Computed values

PbBi<sub>4</sub>Sb<sub>4</sub>Se in I4, no. 79
functional: r²SCAN+rVV10
E<sub>f</sub>: -0.09 eV/atom

Cs<sub>2</sub>MnWN<sub>4</sub> in Cm, no. 8
functional: DFT (r2SCAN)
calculated density: 6.12 g cm⁻³
decomposition energy (negative if stable): 62 meV atom⁻¹
cohesive energy per atom: 4.50 eV/atom
DOS at the Fermi level: 0.22 per eV per atom

PdCu5Zn6 in P-3m1, (01-14) surface
functional: DFT (r2SCAN)
surface energy: 1.34 J/m²

CsRb<sub>4</sub>SnP<sub>3</sub> in P2<sub>1</sub>/c, no. 14
functional: r²SCAN+rVV10
volume: 33.8 Å3/atom